Relaxed structures from a DFT study of these cases:
- H2O adsorbed on a full inhibitor layer of acetic acid (bound by AcOH → C2H3O2* + ½ H2; 7.2 per nm²) on bare Pt(111)
- the reaction C2H3O2* + H2O → AcOH + OH* at a full inhibitor layer of acetic acid (bound by AcOH → C2H3O2* + ½ H2; 7.2 per nm²) on bare Pt(111)

They can include metastable forms and reference structures, such as a clean host or a free molecule. Learned potentials proposed many of the starting structures, and made any amorphous part.

A slab (C24H38O25Pt100), relaxed in r2SCAN+rVV10 with the first 50 atoms held:
187
Lattice="13.878 0 0 -6.939 12.0187 0 0 0 27.5" pbc="T T F"
Pt 0 1.602 6
Pt 2.776 1.602 6
Pt 5.551 1.602 6
Pt 8.327 1.602 6
Pt 11.102 1.602 6
Pt -1.388 4.006 6
Pt 1.388 4.006 6
Pt 4.163 4.006 6
Pt 6.939 4.006 6
Pt 9.715 4.006 6
Pt -2.776 6.41 6
Pt 0 6.41 6
Pt 2.776 6.41 6
Pt 5.551 6.41 6
Pt 8.327 6.41 6
Pt -4.163 8.814 6
Pt -1.388 8.814 6
Pt 1.388 8.814 6
Pt 4.163 8.814 6
Pt 6.939 8.814 6
Pt -5.551 11.217 6
Pt -2.776 11.217 6
Pt 0 11.217 6
Pt 2.776 11.217 6
Pt 5.551 11.217 6
Pt 1.388 0.801 8.266
Pt 4.163 0.801 8.266
Pt 6.939 0.801 8.266
Pt 9.715 0.801 8.266
Pt 12.49 0.801 8.266
Pt 0 3.205 8.266
Pt 2.776 3.205 8.266
Pt 5.551 3.205 8.266
Pt 8.327 3.205 8.266
Pt 11.102 3.205 8.266
Pt -1.388 5.609 8.266
Pt 1.388 5.609 8.266
Pt 4.163 5.609 8.266
Pt 6.939 5.609 8.266
Pt 9.715 5.609 8.266
Pt -2.776 8.012 8.266
Pt 0 8.012 8.266
Pt 2.776 8.012 8.266
Pt 5.551 8.012 8.266
Pt 8.327 8.012 8.266
Pt -4.163 10.416 8.266
Pt -1.388 10.416 8.266
Pt 1.388 10.416 8.266
Pt 4.163 10.416 8.266
Pt 6.939 10.416 8.266
Pt 0.014 0.027 10.507
Pt 11.129 0.006 10.544
Pt -1.378 2.4 10.505
Pt 1.424 2.405 10.515
Pt 4.172 2.432 10.509
Pt 6.93 2.384 10.539
Pt 9.693 2.397 10.538
Pt 2.754 4.823 10.537
Pt 5.564 4.804 10.512
Pt 8.313 4.833 10.505
Pt 11.067 4.793 10.545
Pt -4.169 7.222 10.544
Pt -1.412 7.197 10.472
Pt 1.337 7.192 10.506
Pt 4.136 7.224 10.544
Pt 6.903 7.208 10.514
Pt -2.787 9.624 10.468
Pt 0.025 9.634 10.529
Pt 2.775 9.601 10.505
Pt 5.561 9.615 10.543
Pt 8.317 9.616 10.531
Pt -4.165 12.017 10.548
Pt -1.395 12.01 10.533
Pt 1.425 12.003 10.516
Pt -0.038 4.789 10.553
Pt -1.407 8.81 12.709
Pt 2.801 1.622 12.795
Pt 5.519 1.606 12.8
Pt 8.288 1.56 12.802
Pt 11.081 1.59 12.79
Pt 0.02 1.658 12.801
Pt -1.504 3.979 12.823
Pt 1.318 4.034 12.792
Pt 4.127 4.049 12.786
Pt 6.904 4.008 12.79
Pt 9.616 4.017 12.797
Pt -2.844 6.44 12.804
Pt -0.138 6.397 12.811
Pt 2.671 6.423 12.787
Pt 5.481 6.413 12.804
Pt 8.277 6.46 12.795
Pt 1.326 8.796 12.803
Pt 4.132 8.815 12.811
Pt 6.907 8.811 12.807
Pt -4.16 8.853 12.794
Pt -2.766 11.184 12.812
Pt -0.007 11.193 12.804
Pt 2.798 11.195 12.788
Pt 5.597 11.241 12.795
Pt -5.55 11.251 12.802
O 11.135 1.736 14.848
O 1.306 3.908 14.842
O 8.237 1.345 14.882
O 3.049 1.573 14.877
O 5.312 1.585 14.884
O 0.269 1.896 14.941
O -1.722 3.759 14.934
O 7.121 3.995 14.883
O 9.384 4.049 14.87
O 4.222 4.24 14.861
O 5.325 6.221 14.896
O -0.431 6.378 14.929
O -2.693 6.451 14.864
O 2.517 6.529 14.86
O 8.193 6.661 14.875
O 1.399 8.486 14.936
O 7.034 8.608 14.886
O -3.986 8.993 14.883
O 4.136 9.063 14.892
O -2.809 10.922 14.924
O 2.988 11.019 14.864
O -5.759 11.259 14.891
O 5.855 11.332 14.87
O 0.147 11.417 14.879
C 7.688 0.359 15.437
C 4.179 1.536 15.433
C 11.589 2.752 15.441
C 0.838 2.901 15.441
C 8.254 4.052 15.43
C 4.74 5.239 15.428
C 7.63 7.641 15.433
C 3.604 10.075 15.428
C 6.983 11.332 15.431
C -1.58 6.392 15.454
C 1.904 7.448 15.456
C -3.413 9.952 15.465
H -0.013 8.959 15.849
H -0.89 10.154 15.927
O -0.753 9.309 16.38
C 7.752 0.329 16.939
C 4.182 1.431 16.933
C 11.456 2.707 16.939
C 0.971 2.978 16.939
C 8.27 4.108 16.932
C 4.644 5.234 16.929
C 1.798 7.284 16.948
C 7.657 7.658 16.935
C 3.677 10.165 16.928
C 6.949 11.415 16.933
C -1.647 6.369 16.955
C -3.486 9.939 16.966
H 13.079 0.057 17.239
H 4.93 0.703 17.24
H 10.495 2.266 17.196
H 1.982 3.301 17.183
H 3.632 4.956 17.218
H 1.498 6.257 17.156
H 3.973 11.176 17.204
H 8.778 0.521 17.25
H 3.201 1.133 17.295
H 7.118 1.128 17.328
H 12.244 2.068 17.338
H 8.174 3.092 17.318
H 0.274 3.732 17.308
H 5.333 4.484 17.32
H 9.208 4.533 17.281
H 7.431 4.698 17.291
H -2.643 6.07 17.275
H 4.896 6.208 17.339
H 8.33 6.896 17.317
H -1.438 7.381 17.309
H 6.644 7.481 17.301
H 7.978 8.638 17.279
H -3.447 8.914 17.325
H 4.385 9.438 17.322
H 2.684 9.975 17.339
H -4.439 10.384 17.254
H 6.743 10.422 17.334
H 0.472 11.387 17.321
H -5.979 11.776 17.319
H 0.756 2.023 17.41
H 4.448 2.401 17.356
H 11.551 3.7 17.37
H -0.892 5.693 17.354
H 2.783 7.447 17.388
H 1.085 7.984 17.378
H -2.675 10.513 17.404

A slab (C24H38O25Pt100), relaxed in r2SCAN+rVV10 with the first 50 atoms held:
187
Lattice="13.878 0 0 -6.939 12.0187 0 0 0 27.5" pbc="T T F"
Pt 0 1.602 6
Pt 2.776 1.602 6
Pt 5.551 1.602 6
Pt 8.327 1.602 6
Pt 11.102 1.602 6
Pt -1.388 4.006 6
Pt 1.388 4.006 6
Pt 4.163 4.006 6
Pt 6.939 4.006 6
Pt 9.715 4.006 6
Pt -2.776 6.41 6
Pt 0 6.41 6
Pt 2.776 6.41 6
Pt 5.551 6.41 6
Pt 8.327 6.41 6
Pt -4.163 8.814 6
Pt -1.388 8.814 6
Pt 1.388 8.814 6
Pt 4.163 8.814 6
Pt 6.939 8.814 6
Pt -5.551 11.217 6
Pt -2.776 11.217 6
Pt 0 11.217 6
Pt 2.776 11.217 6
Pt 5.551 11.217 6
Pt 1.388 0.801 8.266
Pt 4.163 0.801 8.266
Pt 6.939 0.801 8.266
Pt 9.715 0.801 8.266
Pt 12.49 0.801 8.266
Pt 0 3.205 8.266
Pt 2.776 3.205 8.266
Pt 5.551 3.205 8.266
Pt 8.327 3.205 8.266
Pt 11.102 3.205 8.266
Pt -1.388 5.609 8.266
Pt 1.388 5.609 8.266
Pt 4.163 5.609 8.266
Pt 6.939 5.609 8.266
Pt 9.715 5.609 8.266
Pt -2.776 8.012 8.266
Pt 0 8.012 8.266
Pt 2.776 8.012 8.266
Pt 5.551 8.012 8.266
Pt 8.327 8.012 8.266
Pt -4.163 10.416 8.266
Pt -1.388 10.416 8.266
Pt 1.388 10.416 8.266
Pt 4.163 10.416 8.266
Pt 6.939 10.416 8.266
Pt 0.02 0.031 10.518
Pt 5.566 0.002 10.532
Pt 11.138 0.005 10.546
Pt -1.366 2.402 10.51
Pt 1.432 2.397 10.517
Pt 4.173 2.431 10.506
Pt 6.935 2.39 10.535
Pt 9.706 2.395 10.536
Pt -0.038 4.799 10.547
Pt 2.747 4.825 10.541
Pt 5.558 4.804 10.509
Pt 8.312 4.817 10.51
Pt 11.08 4.789 10.546
Pt -1.418 7.236 10.508
Pt 1.33 7.195 10.515
Pt 4.129 7.222 10.544
Pt 6.898 7.202 10.51
Pt 9.699 7.182 10.507
Pt -2.773 9.624 10.474
Pt 2.767 9.597 10.505
Pt 5.549 9.619 10.544
Pt 8.293 9.619 10.489
Pt 1.43 11.999 10.509
Pt 0.012 9.625 10.556
Pt -4.144 12 10.552
Pt -4.186 8.826 12.705
Pt 0.04 1.641 12.81
Pt 2.81 1.616 12.8
Pt 5.53 1.601 12.796
Pt 8.308 1.573 12.785
Pt 11.106 1.577 12.791
Pt -1.517 3.969 12.829
Pt 1.315 4.027 12.79
Pt 4.117 4.045 12.78
Pt 6.894 4.022 12.791
Pt 9.607 4.006 12.803
Pt -2.87 6.427 12.799
Pt -0.153 6.382 12.813
Pt 2.645 6.429 12.798
Pt 5.462 6.41 12.8
Pt 8.275 6.463 12.803
Pt -1.438 8.83 12.793
Pt 1.332 8.812 12.808
Pt 4.144 8.812 12.809
Pt 6.928 8.802 12.793
Pt -5.512 11.219 12.794
Pt -2.781 11.182 12.816
Pt 0.027 11.225 12.805
Pt 2.836 11.191 12.785
Pt 5.639 11.233 12.815
O 11.149 1.717 14.845
O 1.297 3.895 14.843
O 8.283 1.374 14.856
O 3.081 1.573 14.88
O 5.346 1.63 14.878
O 0.293 1.865 14.938
O -1.721 3.745 14.947
O 7.099 3.989 14.878
O 9.365 4.047 14.881
O 4.17 4.241 14.853
O 5.258 6.225 14.892
O -0.456 6.327 14.918
O -2.717 6.483 14.874
O 2.445 6.583 14.87
O 8.102 6.638 14.912
O 1.369 8.576 14.895
O 6.949 8.58 14.876
O -1.433 9.052 14.878
O 4.149 9.058 14.893
O -2.583 10.996 14.918
O 3.062 11.045 14.863
O -5.649 11.139 14.867
O 5.969 11.313 14.918
O 0.255 11.41 14.892
C 7.794 0.361 15.425
C 4.214 1.595 15.432
C 11.602 2.727 15.446
C 0.846 2.88 15.44
C 8.23 4.023 15.432
C 4.661 5.251 15.423
C 1.851 7.543 15.432
C 7.426 7.561 15.447
C 3.664 10.092 15.427
C 7.106 11.23 15.448
C -1.593 6.4 15.452
H -3.868 8.107 15.524
H -4.495 9.518 15.518
C -1.908 10.071 15.451
O -4.178 8.816 16.108
C 7.963 0.332 16.92
C 4.195 1.596 16.935
C 11.487 2.654 16.944
C 0.961 2.95 16.939
C 8.25 4.016 16.935
C 4.497 5.272 16.918
C 1.733 7.434 16.928
C 7.172 7.459 16.925
C -1.652 10.175 16.929
C 3.791 10.208 16.921
C 7.161 11.213 16.95
C -1.643 6.414 16.954
H 8.994 0.592 17.154
H 10.548 2.173 17.206
H 1.88 3.468 17.203
H 3.461 5.032 17.151
H 1.375 6.436 17.175
H 7.128 6.417 17.226
H 6.233 7.957 17.159
H -0.723 9.66 17.166
H -1.587 11.218 17.223
H 4.147 11.208 17.163
H 3.549 0.791 17.285
H 5.199 1.482 17.336
H 12.299 2.031 17.32
H 3.78 2.543 17.275
H 8.624 3.05 17.269
H 0.125 3.539 17.319
H 7.252 4.167 17.337
H 8.928 4.791 17.291
H -2.647 6.177 17.298
H 4.758 6.242 17.328
H -1.382 7.416 17.295
H 1.051 8.188 17.315
H 4.477 9.457 17.307
H 6.871 10.219 17.292
H -5.706 11.423 17.292
H 0.786 11.37 17.319
H 7.308 1.079 17.369
H 0.939 1.958 17.384
H 11.547 3.643 17.395
H 5.135 4.503 17.359
H -0.916 5.711 17.357
H 2.719 7.567 17.374
H 7.995 7.952 17.442
H -2.485 9.701 17.448
H 2.808 10.073 17.375
H 6.455 11.936 17.355

A slab (C24H36O24Pt100), relaxed in r2SCAN+rVV10 with the first 50 atoms held:
184
Lattice="13.878 0 0 -6.939 12.0187 0 0 0 27.5" pbc="T T F"
Pt 0 1.602 6
Pt 2.776 1.602 6
Pt 5.551 1.602 6
Pt 8.327 1.602 6
Pt 11.102 1.602 6
Pt -1.388 4.006 6
Pt 1.388 4.006 6
Pt 4.163 4.006 6
Pt 6.939 4.006 6
Pt 9.715 4.006 6
Pt -2.776 6.41 6
Pt 0 6.41 6
Pt 2.776 6.41 6
Pt 5.551 6.41 6
Pt 8.327 6.41 6
Pt -4.163 8.814 6
Pt -1.388 8.814 6
Pt 1.388 8.814 6
Pt 4.163 8.814 6
Pt 6.939 8.814 6
Pt -5.551 11.217 6
Pt -2.776 11.217 6
Pt 0 11.217 6
Pt 2.776 11.217 6
Pt 5.551 11.217 6
Pt 1.388 0.801 8.266
Pt 4.163 0.801 8.266
Pt 6.939 0.801 8.266
Pt 9.715 0.801 8.266
Pt 12.49 0.801 8.266
Pt 0 3.205 8.266
Pt 2.776 3.205 8.266
Pt 5.551 3.205 8.266
Pt 8.327 3.205 8.266
Pt 11.102 3.205 8.266
Pt -1.388 5.609 8.266
Pt 1.388 5.609 8.266
Pt 4.163 5.609 8.266
Pt 6.939 5.609 8.266
Pt 9.715 5.609 8.266
Pt -2.776 8.012 8.266
Pt 0 8.012 8.266
Pt 2.776 8.012 8.266
Pt 5.551 8.012 8.266
Pt 8.327 8.012 8.266
Pt -4.163 10.416 8.266
Pt -1.388 10.416 8.266
Pt 1.388 10.416 8.266
Pt 4.163 10.416 8.266
Pt 6.939 10.416 8.266
Pt 0.019 0.026 10.507
Pt 11.126 0.011 10.548
Pt -1.367 2.398 10.509
Pt 1.43 2.404 10.514
Pt 4.175 2.442 10.513
Pt 6.937 2.389 10.539
Pt 9.702 2.395 10.541
Pt -0.034 4.794 10.547
Pt 5.563 4.806 10.519
Pt 8.322 4.821 10.51
Pt 11.084 4.787 10.538
Pt -1.409 7.233 10.512
Pt 1.335 7.193 10.517
Pt 4.137 7.223 10.543
Pt 6.909 7.195 10.502
Pt 9.72 7.196 10.507
Pt -5.551 9.626 10.483
Pt -2.799 9.609 10.516
Pt 2.751 9.597 10.51
Pt 5.522 9.634 10.484
Pt -1.38 12.017 10.525
Pt 1.42 11.998 10.514
Pt 2.794 -0.001 10.55
Pt 2.753 4.829 10.551
Pt -0.004 9.62 10.559
Pt 6.898 8.833 12.698
Pt 2.814 1.631 12.796
Pt 5.535 1.633 12.797
Pt 8.304 1.567 12.803
Pt 11.1 1.575 12.79
Pt 0.035 1.651 12.805
Pt -1.496 3.967 12.825
Pt 1.337 4.032 12.8
Pt 6.904 4.029 12.792
Pt 9.619 3.996 12.803
Pt 4.135 4.089 12.805
Pt -2.849 6.41 12.792
Pt -0.124 6.396 12.803
Pt 2.673 6.445 12.807
Pt 5.501 6.455 12.811
Pt 8.261 6.455 12.784
Pt -4.231 8.81 12.784
Pt -1.43 8.839 12.812
Pt 1.348 8.817 12.813
Pt 4.163 8.829 12.801
Pt -5.538 11.23 12.787
Pt -2.785 11.206 12.797
Pt 0.009 11.224 12.806
Pt 2.823 11.195 12.793
Pt 5.627 11.241 12.802
O 11.144 1.691 14.84
O 8.258 1.338 14.884
O 3.081 1.609 14.877
O 5.345 1.632 14.882
O 0.293 1.852 14.933
O 1.3 3.882 14.855
O 7.122 4.014 14.874
O 9.385 4.042 14.889
O 4.248 4.315 14.886
O -0.391 6.317 14.889
O 5.37 6.292 14.887
O -2.655 6.378 14.875
O 2.491 6.602 14.88
O 8.28 6.699 14.877
O -4.445 8.648 14.891
O 1.374 8.574 14.899
O -1.55 9.035 14.907
O 4.191 9.064 14.894
O -2.688 10.995 14.866
O 3.046 11.021 14.874
O -5.66 11.18 14.852
O 5.956 11.247 14.921
O 0.198 11.386 14.889
O -1.714 3.711 14.96
C 7.751 0.324 15.434
C 4.212 1.614 15.432
C 11.593 2.7 15.448
C 0.852 2.86 15.442
C 8.249 4.063 15.433
C 4.791 5.315 15.434
C -1.528 6.316 15.433
C 1.879 7.552 15.438
C 8.823 7.691 15.434
C -2.127 10.021 15.438
C 3.678 10.084 15.432
C 7.103 11.219 15.439
C 7.898 0.256 16.93
C 4.189 1.613 16.935
C 11.423 2.619 16.942
C 0.974 2.9 16.942
C 8.221 4.149 16.935
C 4.73 5.331 16.937
C -1.53 6.234 16.934
C 1.765 7.45 16.935
C 8.693 7.731 16.935
C -2.154 10.082 16.94
C 3.81 10.199 16.927
C 7.169 11.186 16.944
H 8.914 0.542 17.199
H 10.408 2.288 17.156
H 1.803 3.545 17.223
H 7.535 4.941 17.23
H 3.687 5.246 17.243
H 1.398 6.455 17.186
H 7.634 7.679 17.197
H 4.17 11.199 17.164
H 3.506 0.839 17.285
H 5.184 1.451 17.34
H 1.112 1.897 17.342
H 12.113 1.868 17.331
H 3.815 2.579 17.274
H 7.851 3.203 17.335
H 9.215 4.348 17.328
H 5.274 4.468 17.322
H -0.839 5.453 17.25
H -2.532 6.032 17.306
H 5.161 6.251 17.328
H -1.172 7.18 17.34
H 1.091 8.213 17.319
H -4.743 8.636 17.342
H 4.495 9.446 17.309
H 6.853 10.2 17.288
H -3.177 10.269 17.268
H -1.54 10.924 17.259
H 0.743 11.271 17.288
H -5.691 11.375 17.277
H 7.208 0.963 17.393
H 0.056 3.319 17.355
H 11.616 3.576 17.421
H 9.181 6.854 17.359
H 2.754 7.573 17.378
H -1.775 9.165 17.382
H 2.829 10.07 17.386
H 6.485 11.923 17.362

A slab (C22H34O23Pt100), relaxed in r2SCAN+rVV10 with the first 50 atoms held:
179
Lattice="13.878 0 0 -6.939 12.0187 0 0 0 27.5" pbc="T T F"
Pt 0 1.602 6
Pt 2.776 1.602 6
Pt 5.551 1.602 6
Pt 8.327 1.602 6
Pt 11.102 1.602 6
Pt -1.388 4.006 6
Pt 1.388 4.006 6
Pt 4.163 4.006 6
Pt 6.939 4.006 6
Pt 9.715 4.006 6
Pt -2.776 6.41 6
Pt 0 6.41 6
Pt 2.776 6.41 6
Pt 5.551 6.41 6
Pt 8.327 6.41 6
Pt -4.163 8.814 6
Pt -1.388 8.814 6
Pt 1.388 8.814 6
Pt 4.163 8.814 6
Pt 6.939 8.814 6
Pt -5.551 11.217 6
Pt -2.776 11.217 6
Pt 0 11.217 6
Pt 2.776 11.217 6
Pt 5.551 11.217 6
Pt 1.388 0.801 8.266
Pt 4.163 0.801 8.266
Pt 6.939 0.801 8.266
Pt 9.715 0.801 8.266
Pt 12.49 0.801 8.266
Pt 0 3.205 8.266
Pt 2.776 3.205 8.266
Pt 5.551 3.205 8.266
Pt 8.327 3.205 8.266
Pt 11.102 3.205 8.266
Pt -1.388 5.609 8.266
Pt 1.388 5.609 8.266
Pt 4.163 5.609 8.266
Pt 6.939 5.609 8.266
Pt 9.715 5.609 8.266
Pt -2.776 8.012 8.266
Pt 0 8.012 8.266
Pt 2.776 8.012 8.266
Pt 5.551 8.012 8.266
Pt 8.327 8.012 8.266
Pt -4.163 10.416 8.266
Pt -1.388 10.416 8.266
Pt 1.388 10.416 8.266
Pt 4.163 10.416 8.266
Pt 6.939 10.416 8.266
Pt 0.01 0.031 10.518
Pt 5.554 0.003 10.537
Pt -1.371 2.399 10.51
Pt 1.427 2.402 10.515
Pt 4.169 2.439 10.513
Pt 6.926 2.383 10.549
Pt 9.699 2.382 10.545
Pt 5.561 4.809 10.508
Pt 8.317 4.788 10.468
Pt 11.085 4.783 10.536
Pt -1.408 7.236 10.512
Pt 1.332 7.193 10.519
Pt 4.126 7.221 10.55
Pt 6.892 7.217 10.502
Pt 9.721 7.189 10.475
Pt -2.78 9.625 10.474
Pt 2.762 9.594 10.509
Pt 8.288 9.622 10.492
Pt -4.155 12.008 10.542
Pt 1.42 11.994 10.519
Pt 11.131 0 10.552
Pt -0.035 4.797 10.553
Pt 2.751 4.824 10.551
Pt 0.005 9.627 10.567
Pt 5.544 9.621 10.563
Pt 8.285 6.423 12.707
Pt -4.217 8.789 12.698
Pt 0.029 1.635 12.804
Pt 2.802 1.626 12.794
Pt 5.52 1.626 12.802
Pt 8.289 1.56 12.808
Pt 11.088 1.571 12.792
Pt -1.52 3.961 12.83
Pt 1.315 4.026 12.803
Pt 6.902 4.031 12.792
Pt 9.603 3.999 12.794
Pt 4.12 4.078 12.807
Pt -2.884 6.418 12.788
Pt -0.16 6.377 12.815
Pt 2.654 6.437 12.806
Pt 5.502 6.423 12.797
Pt -1.454 8.827 12.799
Pt 1.319 8.804 12.817
Pt 4.146 8.824 12.817
Pt 6.934 8.762 12.839
Pt -5.534 11.2 12.786
Pt -2.806 11.184 12.798
Pt -0.004 11.215 12.821
Pt 2.811 11.187 12.795
Pt 5.629 11.223 12.823
O 11.116 1.707 14.841
O 7.106 8.562 14.818
O -5.664 11.163 14.836
O 8.218 1.367 14.881
O 3.058 1.588 14.875
O 5.32 1.626 14.881
O 0.272 1.844 14.919
O 1.288 3.871 14.858
O 7.126 4.097 14.894
O 9.387 4.128 14.886
O 4.233 4.312 14.901
O -0.459 6.323 14.901
O 5.346 6.285 14.883
O -2.726 6.42 14.866
O 2.463 6.587 14.878
O 1.342 8.557 14.9
O -1.607 9.008 14.893
O 4.135 9.058 14.906
O -2.76 10.954 14.885
O 3.022 11.032 14.872
O 5.948 11.282 14.909
O 0.161 11.41 14.908
O -1.727 3.72 14.954
H 6.401 7.941 15.056
C 7.68 0.374 15.444
C 4.187 1.583 15.432
C 11.575 2.712 15.447
C 0.831 2.848 15.437
C 8.258 4.19 15.44
C 4.762 5.314 15.447
C -1.603 6.355 15.434
C 1.845 7.533 15.438
C -2.22 9.962 15.442
C 3.636 10.088 15.439
C 7.097 11.179 15.422
C 7.764 0.38 16.945
C 4.184 1.547 16.935
C 11.414 2.638 16.942
C 0.949 2.878 16.937
C 8.251 4.451 16.923
C 4.704 5.36 16.948
C -1.627 6.323 16.937
C 1.725 7.419 16.933
C -2.359 9.877 16.939
C 3.751 10.207 16.933
C 7.166 11.06 16.918
H 7.815 5.44 17.085
H 8.817 0.351 17.227
H 10.397 2.317 17.163
H 1.905 3.318 17.211
H 1.357 6.422 17.174
H -3.07 9.08 17.166
H 7.005 10.008 17.162
H 4.088 11.214 17.174
H 5.067 1.028 17.3
H 3.277 1.064 17.295
H 7.338 1.309 17.323
H 12.1 1.881 17.326
H 4.205 2.575 17.301
H 0.155 3.514 17.332
H 9.26 4.431 17.324
H 5.379 4.6 17.345
H 3.689 5.131 17.273
H -0.958 5.541 17.293
H -2.641 6.158 17.296
H 5.008 6.338 17.315
H -1.259 7.278 17.311
H 1.05 8.179 17.321
H 4.449 9.47 17.325
H -2.728 10.814 17.346
H -5.725 11.355 17.269
H 0.849 1.879 17.355
H 11.622 3.595 17.414
H 7.625 3.716 17.429
H 2.712 7.539 17.381
H -1.398 9.619 17.384
H 2.766 10.058 17.378
H 0.304 11.542 17.369
H 6.389 11.659 17.39
